Relaxed structures from a DFT study of an ordered monolayer of C6H6O (R-OH → RO* + ½ H2, R = phenyl) on bare Rh(111)

They can include metastable forms, forms that only their symmetry keeps from distorting, and reference structures, such as a clean host or a free molecule. Many lattices were held, and may come from another functional. Learned potentials proposed many of the starting structures, and made any amorphous part.

A slab (12 C, 10 H, 2 O and 28 Rh atoms), relaxed in rev-vdW-DF2 with the first 14 atoms held:
52
Lattice="-6.6964 -6.9591 0 4.0178 -2.3197 0 0 0 30" pbc="T T F"
Rh -2.678 -7.732 1
Rh -4.018 -5.413 1
Rh -1.339 -5.413 1
Rh -2.679 -3.093 1
Rh 0 -3.093 1
Rh 2.679 -3.093 1
Rh 1.339 -0.773 1
Rh -5.357 -6.186 3.187
Rh -2.678 -6.186 3.187
Rh 0 -6.186 3.187
Rh -1.339 -3.866 3.187
Rh 1.339 -3.866 3.187
Rh 0 -1.546 3.187
Rh 2.679 -1.546 3.187
Rh 0.006 -4.639 5.333
Rh -4.033 -6.964 5.401
Rh -1.338 -6.969 5.359
Rh -2.675 -4.647 5.376
Rh -1.343 -2.327 5.353
Rh 1.342 -2.304 5.354
Rh -0.003 -0.011 5.368
Rh -2.69 -7.734 7.505
Rh -1.33 -5.396 7.499
Rh -0.017 -3.057 7.479
Rh 2.675 -3.093 7.509
Rh -4.01 -5.431 7.595
Rh -2.694 -3.081 7.599
Rh -5.374 -7.711 7.681
H -0.817 -5.364 9.416
C 0.31 -5.365 9.525
O -3.683 -5.429 9.641
H -2.42 -7.775 9.719
H 0.425 -3.164 9.682
O 1.292 -1.037 9.673
C 0.908 -4.126 9.928
C -3.207 -4.29 10.083
C -2.317 -8.296 10.685
C -5.809 -7.283 10.729
C 1.975 -4.119 10.821
C -2.227 -4.221 11.101
H 2.476 -3.185 11.065
C -1.662 -2.999 11.445
H -1.884 -5.144 11.57
C -2.715 -7.65 11.849
H -3.18 -6.668 11.773
C 0.987 -0.945 12
H 1.377 -1.96 12.057
H -0.878 -2.971 12.206
C -2.581 -8.264 13.1
C -6.088 -7.242 13.162
H -2.901 -7.742 14.005
H 0.712 -0.791 14.125

A slab (12 C, 10 H, 2 O and 28 Rh atoms), relaxed in rev-vdW-DF2 with the first 14 atoms held:
52
Lattice="-6.6964 -6.9591 0 4.0178 -2.3197 0 0 0 30" pbc="T T F"
Rh -2.678 -7.732 1
Rh -4.018 -5.413 1
Rh -1.339 -5.413 1
Rh -2.679 -3.093 1
Rh 0 -3.093 1
Rh 2.679 -3.093 1
Rh 1.339 -0.773 1
Rh -5.357 -6.186 3.187
Rh -2.678 -6.186 3.187
Rh 0 -6.186 3.187
Rh -1.339 -3.866 3.187
Rh 1.339 -3.866 3.187
Rh 0 -1.546 3.187
Rh 2.679 -1.546 3.187
Rh -4.011 -6.956 5.341
Rh 1.342 -2.328 5.331
Rh -1.349 -6.96 5.415
Rh 0.009 -4.652 5.363
Rh -2.69 -4.637 5.353
Rh -1.343 -2.306 5.385
Rh 0.027 -0.016 5.371
Rh -2.674 -7.736 7.533
Rh -1.347 -5.409 7.531
Rh 0.028 -3.095 7.49
Rh 2.681 -3.119 7.546
Rh 1.337 -0.786 7.53
Rh -4.048 -5.403 7.554
Rh -2.657 -3.101 7.649
O -4.01 -8.359 9.103
H -1.477 -5.081 9.388
O -4.08 -5.368 9.608
C -2.059 -4.107 9.565
H -0.211 -3.018 9.886
C -3.373 -4.384 10.107
C -1.266 -3.088 10.185
C -4 -8.175 10.461
H -1.88 -7.828 10.538
H 0.579 -1.441 10.619
C -2.8 -7.906 11.122
C 0.175 -5.928 11.198
C -1.774 -2.312 11.211
C 1.504 -1.327 11.179
H -0.818 -6.132 11.6
C 0.959 -4.914 11.721
H -1.189 -1.508 11.657
C -2.801 -7.778 12.51
H 0.575 -4.313 12.55
C 1.521 -1.237 12.569
H -1.859 -7.582 13.03
H 0.587 -1.33 13.128
C -3.979 -7.942 13.245
H -3.968 -7.859 14.334

A slab (12 C, 10 H, 2 O and 28 Rh atoms), relaxed in rev-vdW-DF2 with the first 14 atoms held:
52
Lattice="-6.6964 -6.9591 0 4.0178 -2.3197 0 0 0 30" pbc="T T F"
Rh -2.678 -7.732 1
Rh -4.018 -5.413 1
Rh -1.339 -5.413 1
Rh -2.679 -3.093 1
Rh 0 -3.093 1
Rh 2.679 -3.093 1
Rh 1.339 -0.773 1
Rh -5.357 -6.186 3.187
Rh -2.678 -6.186 3.187
Rh 0 -6.186 3.187
Rh -1.339 -3.866 3.187
Rh 1.339 -3.866 3.187
Rh 0 -1.546 3.187
Rh 2.679 -1.546 3.187
Rh -1.343 -6.961 5.346
Rh 0.004 -4.641 5.342
Rh -0.002 -0.01 5.345
Rh -4.033 -6.959 5.386
Rh -2.674 -4.647 5.364
Rh -1.348 -2.332 5.377
Rh 1.332 -2.31 5.386
Rh -2.671 -7.745 7.493
Rh -4.013 -5.434 7.547
Rh 0.005 -3.08 7.528
Rh 2.7 -3.085 7.499
Rh -1.342 -5.435 7.556
Rh -2.673 -3.072 7.561
Rh -5.325 -7.737 7.659
H -1.498 -5.4 9.419
O 0.168 -3.34 9.505
C -0.387 -5.69 9.555
O 1.009 -0.692 9.629
H -3.04 -7.511 9.945
C 0.487 -4.578 9.853
H -4.888 -5.436 10.081
C -4.175 -4.616 10.215
C 1.594 -4.778 10.714
C 1.712 -1.107 10.69
C -3.591 -7.901 10.813
H 2.257 -3.925 10.863
C -3.145 -4.732 11.147
C -2.268 -3.66 11.384
H -3.022 -5.665 11.695
H -0.063 -1.781 11.707
C 1.008 -1.625 11.803
C -2.948 -8.157 12.022
H -1.871 -7.994 12.11
H -1.443 -3.783 12.093
C 1.659 -1.888 13.003
C -3.664 -8.619 13.13
H 1.084 -2.268 13.852
H -3.149 -8.819 14.071

A slab (12 C, 10 H, 2 O and 28 Rh atoms), relaxed in rev-vdW-DF2 with the first 14 atoms held:
52
Lattice="-6.6964 -6.9591 0 4.0178 -2.3197 0 0 0 30" pbc="T T F"
Rh -2.678 -7.732 1
Rh -4.018 -5.413 1
Rh -1.339 -5.413 1
Rh -2.679 -3.093 1
Rh 0 -3.093 1
Rh 2.679 -3.093 1
Rh 1.339 -0.773 1
Rh -5.357 -6.186 3.187
Rh -2.678 -6.186 3.187
Rh 0 -6.186 3.187
Rh -1.339 -3.866 3.187
Rh 1.339 -3.866 3.187
Rh 0 -1.546 3.187
Rh 2.679 -1.546 3.187
Rh -4.02 -6.963 5.349
Rh -2.68 -4.645 5.331
Rh -1.352 -6.949 5.397
Rh 0.018 -4.662 5.374
Rh -1.333 -2.316 5.35
Rh 1.326 -2.336 5.392
Rh 4.014 -2.318 5.369
Rh -5.365 -7.72 7.494
Rh -4.036 -5.413 7.499
Rh -2.689 -3.1 7.533
Rh 0.007 -3.084 7.529
Rh -1.347 -5.439 7.551
Rh 2.667 -3.083 7.582
Rh -2.68 -7.722 7.654
O -1.327 -3.764 9.087
H -4.49 -7.629 9.447
O 2.891 -3.211 9.621
C -3.419 -7.816 9.726
H -3.056 -5.721 10.108
C 3.526 -2.204 10.175
C -2.764 -6.735 10.384
C -1.295 -3.64 10.45
H 0.844 -3.38 10.512
H -3.434 -3.789 10.642
C -0.072 -3.46 11.105
C -6.281 -7.047 11.245
C -2.485 -3.716 11.181
C -1.86 -6.962 11.404
H 0.596 -1.106 11.587
C -5.646 -5.965 11.836
H -1.379 -6.121 11.905
C -0.048 -3.381 12.496
C -2.44 -3.687 12.572
H -4.944 -6.146 12.656
H 0.909 -3.237 13.004
H -3.369 -3.767 13.142
C -1.225 -3.514 13.239
H -1.196 -3.472 14.33

A slab (12 C, 10 H, 2 O and 32 Rh atoms), relaxed in rev-vdW-DF2 with the first 16 atoms held:
56
Lattice="-8.0357 4.6394 0 -2.6785 -4.6394 0 0 0 30" pbc="T T F"
Rh -2.679 -3.093 1
Rh -6.696 -0.773 1
Rh -4.018 -0.773 1
Rh -1.339 -0.773 1
Rh -8.036 1.546 1
Rh -5.357 1.546 1
Rh -2.679 1.546 1
Rh -6.696 3.866 1
Rh -5.357 -1.546 3.187
Rh -2.679 -1.547 3.187
Rh -9.375 0.773 3.187
Rh -6.696 0.773 3.187
Rh -4.018 0.773 3.187
Rh -1.339 0.773 3.187
Rh -8.036 3.093 3.187
Rh -5.357 3.093 3.187
Rh -5.366 0.004 5.348
Rh -4.031 2.299 5.348
Rh -4.017 -2.318 5.37
Rh -8.039 0.001 5.361
Rh -2.678 -0.021 5.388
Rh -9.37 2.315 5.375
Rh -6.706 2.334 5.385
Rh -8.034 4.622 5.405
Rh -2.684 -3.09 7.498
Rh -6.676 -0.84 7.501
Rh -2.68 1.515 7.488
Rh -4.02 -0.791 7.586
Rh -1.338 -0.751 7.634
Rh -5.382 1.526 7.56
Rh -8.047 1.571 7.589
Rh -9.303 -0.767 7.682
C -5.802 -0.214 9.537
C -6.908 -1.123 9.594
O -1.53 -1.09 9.604
O -4.546 -0.643 9.594
C -6.066 1.208 9.597
H -4.25 -3.02 9.712
C -8.294 -0.654 9.696
C -8.544 0.755 9.68
C -7.455 1.66 9.65
H -6.623 -2.123 9.92
H -9.511 1.125 10.031
H -7.703 2.649 10.025
H -5.353 1.711 10.246
H -6.277 3.43 10.354
C -4.425 -3.552 10.658
C -1.714 -0.319 10.679
C -4.648 -2.832 11.832
H -4.658 -1.741 11.785
H -1.832 -2.072 11.943
C -1.859 -0.981 11.923
C -2.074 -0.252 13.087
C -2.142 1.147 13.051
H -4.991 -2.923 13.967
H -2.195 -0.783 14.034

A slab (12 C, 10 H, 2 O and 32 Rh atoms), relaxed in rev-vdW-DF2 with the first 16 atoms held:
56
Lattice="-8.0357 4.6394 0 -2.6785 -4.6394 0 0 0 30" pbc="T T F"
Rh -2.679 -3.093 1
Rh -6.696 -0.773 1
Rh -4.018 -0.773 1
Rh -1.339 -0.773 1
Rh -8.036 1.546 1
Rh -5.357 1.546 1
Rh -2.679 1.546 1
Rh -6.696 3.866 1
Rh -5.357 -1.546 3.187
Rh -2.679 -1.547 3.187
Rh -9.375 0.773 3.187
Rh -6.696 0.773 3.187
Rh -4.018 0.773 3.187
Rh -1.339 0.773 3.187
Rh -8.036 3.093 3.187
Rh -5.357 3.093 3.187
Rh -8.043 0.006 5.349
Rh -6.685 2.341 5.347
Rh -6.675 -2.312 5.39
Rh -4.009 -2.321 5.377
Rh -1.342 -2.317 5.361
Rh -5.359 -0.003 5.369
Rh -2.66 0.006 5.403
Rh -0.016 0.001 5.383
Rh -4.024 -0.769 7.499
Rh -7.968 1.562 7.503
Rh -5.333 1.562 7.483
Rh -2.707 -3.093 7.592
Rh -6.684 -0.766 7.586
Rh -9.37 -0.743 7.556
Rh -2.696 1.536 7.635
Rh -1.308 -0.839 7.679
C -8.083 0.465 9.543
C -2.496 -3.677 9.65
O -5.208 -2.772 9.609
O -7.086 -0.408 9.599
C -9.446 -0.014 9.598
C -7.846 1.877 9.599
C -2.257 -2.281 9.679
H -4.914 0.593 9.677
C -8.945 2.845 9.696
H -6.838 2.128 9.932
H -3.473 -3.964 10.024
H -3.059 -1.627 10.032
H -6.851 3.754 10.242
H -0.762 -0.945 10.356
C -4.416 0.745 10.645
C -3.165 1.387 10.682
H -5.99 -0.21 11.744
C -5.023 0.293 11.815
C -5.205 -3.096 11.938
H -4.24 -2.585 11.979
C -4.392 0.462 13.051
C -3.141 1.088 13.101
H -4.869 0.105 13.966
H -2.635 1.226 14.06

A slab (12 C, 10 H, 2 O and 32 Rh atoms), relaxed in rev-vdW-DF2 with the first 16 atoms held:
56
Lattice="-9.3749 2.3197 0 -2.6785 -4.6394 0 0 0 30" pbc="T T F"
Rh -8.036 -3.093 1
Rh -5.357 -3.093 1
Rh -2.679 -3.093 1
Rh -9.375 -0.773 1
Rh -6.696 -0.773 1
Rh -4.018 -0.773 1
Rh -1.339 -0.773 1
Rh -8.036 1.546 1
Rh -4.018 -3.866 3.187
Rh -10.714 -1.547 3.187
Rh -8.036 -1.546 3.187
Rh -5.357 -1.547 3.187
Rh -2.679 -1.547 3.187
Rh -9.375 0.773 3.187
Rh -6.696 0.773 3.187
Rh -4.018 0.773 3.187
Rh -1.345 -2.314 5.34
Rh -8.031 -0.004 5.346
Rh -9.379 -2.326 5.358
Rh -6.708 -2.314 5.365
Rh -4.028 -2.303 5.364
Rh -5.358 0.018 5.413
Rh -2.678 -0.004 5.396
Rh -9.376 2.316 5.372
Rh -5.341 -3.087 7.495
Rh -2.703 -3.083 7.496
Rh -9.433 -0.785 7.499
Rh -8.045 -3.016 7.641
Rh -6.639 -0.766 7.611
Rh -3.988 -0.751 7.634
Rh -1.319 -0.767 7.599
Rh -8.016 1.516 7.567
C -9.292 0.353 9.549
H -3.819 -3.099 9.642
C -9.526 -1.059 9.597
O -0.926 -1.106 9.609
O -3.88 -0.379 9.617
C -7.93 0.835 9.611
C -8.425 -2.02 9.686
C -7.079 -1.538 9.694
C -6.839 -0.143 9.661
H -10.53 -1.305 9.943
H -6.291 -2.21 10.049
H -5.853 0.144 10.019
H -8.58 -2.897 10.304
H -7.848 1.705 10.257
C -3.588 -2.59 10.594
C -3.622 -1.183 10.657
H -3.284 -4.435 11.642
C -3.29 -3.346 11.727
C -3.404 -0.561 11.91
H -3.433 0.53 11.961
C -3.04 -2.721 12.952
C -3.112 -1.325 13.034
H -2.81 -3.317 13.837
H -2.932 -0.822 13.988

A slab (12 C, 10 H, 2 O and 32 Rh atoms), relaxed in rev-vdW-DF2 with the first 16 atoms held:
56
Lattice="-6.6964 2.3197 0 -1.3393 -6.9591 0 0 0 30" pbc="T T F"
Rh -4.018 -5.413 1
Rh -1.339 -5.413 1
Rh -5.357 -3.093 1
Rh -2.679 -3.093 1
Rh -6.696 -0.773 1
Rh -4.018 -0.773 1
Rh -1.339 -0.773 1
Rh -5.357 1.546 1
Rh -2.679 -6.186 3.187
Rh -6.696 -3.866 3.187
Rh -4.018 -3.866 3.187
Rh -1.339 -3.866 3.187
Rh -5.357 -1.546 3.187
Rh -2.679 -1.546 3.187
Rh -6.696 0.773 3.187
Rh -4.018 0.773 3.187
Rh -6.702 -2.328 5.343
Rh -4.014 -2.328 5.335
Rh -1.345 -2.318 5.344
Rh -5.36 0 5.341
Rh -1.341 -6.954 5.394
Rh -5.362 -4.663 5.383
Rh -2.692 -4.653 5.41
Rh -2.67 0.007 5.371
Rh -5.349 -3.107 7.482
Rh -6.654 -0.798 7.514
Rh -4.013 -0.777 7.467
Rh -4.048 -5.385 7.648
Rh -1.311 -5.39 7.573
Rh -2.688 -3.07 7.551
Rh -1.356 -0.753 7.611
Rh -5.384 1.511 7.618
O -1.007 -4.928 9.6
C -0.882 -3.608 9.556
C -2.108 -2.813 9.59
C -6.277 -0.642 9.613
O -4.124 -5.642 9.659
C -1.965 -1.376 9.672
C -0.689 -0.739 9.702
C -6.157 0.811 9.658
H -5.793 -3.569 9.921
H -5.425 -1.248 9.936
H -1.972 -6.663 10.032
H -2.823 -0.785 10.002
H -2.949 -3.266 10.124
H -5.278 1.23 10.162
C -4.308 -4.901 10.753
C -5.207 -3.818 10.813
H -2.899 -6.089 11.898
C -3.6 -5.253 11.931
C -5.392 -3.109 11.999
H -6.118 -2.291 12.027
C -3.786 -4.53 13.104
C -4.68 -3.452 13.151
H -3.224 -4.81 13.998
H -4.825 -2.893 14.078

A slab (6 C, 5 H, 1 O and 20 Rh atoms), relaxed in rev-vdW-DF2 with the first 10 atoms held:
32
Lattice="-5.3571 -4.6394 0 4.0178 -2.3197 0 0 0 30" pbc="T T F"
Rh -1.339 -5.413 1
Rh -2.679 -3.093 1
Rh 0 -3.093 1
Rh 2.679 -3.093 1
Rh 1.339 -0.773 1
Rh -4.018 -3.866 3.187
Rh -1.339 -3.866 3.187
Rh 1.339 -3.866 3.187
Rh 0 -1.547 3.187
Rh 2.679 -1.547 3.187
Rh -2.674 -4.638 5.353
Rh 0.002 -4.643 5.358
Rh -1.338 -2.317 5.378
Rh 1.347 -2.321 5.365
Rh 4.007 -2.325 5.361
Rh -1.348 -5.418 7.507
Rh 0.001 -3.092 7.507
Rh 1.331 -0.768 7.503
Rh -2.704 -3.084 7.595
Rh 2.672 -3.091 7.627
H -1.661 -3.463 9.534
O 2.527 -3.122 9.685
C -2.607 -2.941 9.793
H -3.701 -4.791 10.119
C 1.543 -3.867 10.152
C -3.662 -3.72 10.35
C 0.616 -3.326 11.08
C -0.558 -5.47 11.223
H 0.705 -2.271 11.349
H -1.384 -6.064 11.62
C -0.392 -4.122 11.609
H -1.098 -3.682 12.319

A slab (6 C, 5 H, 1 O and 20 Rh atoms), relaxed in rev-vdW-DF2 with the first 10 atoms held:
32
Lattice="-5.3571 -4.6394 0 4.0178 -2.3197 0 0 0 30" pbc="T T F"
Rh -1.339 -5.413 1
Rh -2.679 -3.093 1
Rh 0 -3.093 1
Rh 2.679 -3.093 1
Rh 1.339 -0.773 1
Rh -4.018 -3.866 3.187
Rh -1.339 -3.866 3.187
Rh 1.339 -3.866 3.187
Rh 0 -1.547 3.187
Rh 2.679 -1.547 3.187
Rh -2.681 -4.646 5.355
Rh 0 -4.633 5.358
Rh -1.335 -2.328 5.367
Rh 1.335 -2.325 5.379
Rh 0.003 -0.003 5.356
Rh -1.34 -5.403 7.502
Rh -2.685 -3.091 7.505
Rh 2.681 -3.097 7.505
Rh -4.039 -5.395 7.602
Rh -0.007 -3.091 7.627
H 2.207 -1.565 9.533
O -0.051 -2.975 9.686
C 1.302 -0.979 9.796
H -2.94 -3.781 10.128
C 0.142 -1.76 10.162
C -3.865 -4.323 10.361
C -0.764 -1.21 11.103
C -0.777 -6.115 11.242
H -1.648 -1.792 11.377
H -0.647 -5.108 11.644
C 3.477 -2.265 11.634
H 2.761 -1.858 12.353

A slab (6 C, 5 H, 1 O and 20 Rh atoms), relaxed in rev-vdW-DF2 with the first 10 atoms held:
32
Lattice="-5.3571 -4.6394 0 4.0178 -2.3197 0 0 0 30" pbc="T T F"
Rh -1.339 -5.413 1
Rh -2.679 -3.093 1
Rh 0 -3.093 1
Rh 2.679 -3.093 1
Rh 1.339 -0.773 1
Rh -4.018 -3.866 3.187
Rh -1.339 -3.866 3.187
Rh 1.339 -3.866 3.187
Rh 0 -1.547 3.187
Rh 2.679 -1.547 3.187
Rh -0.004 -4.647 5.335
Rh -2.674 -4.633 5.363
Rh -1.337 -2.325 5.375
Rh 1.346 -2.315 5.363
Rh 4.006 -2.328 5.37
Rh -4.009 -5.413 7.501
Rh 0.008 -3.096 7.538
Rh -1.357 -5.439 7.562
Rh -2.688 -3.076 7.559
Rh 2.7 -3.092 7.605
C 0.458 -4.288 9.401
H -0.012 -3.22 9.367
H -1.558 -5.207 9.541
C -0.455 -5.35 9.733
O 2.616 -3.297 9.702
C 1.761 -4.232 10.048
C -4.112 -4.012 10.666
H -4.811 -4.823 10.882
C -1.991 -2.853 11.072
C -2.9 -3.874 11.359
H -1.041 -2.78 11.609
H -2.645 -4.603 12.134
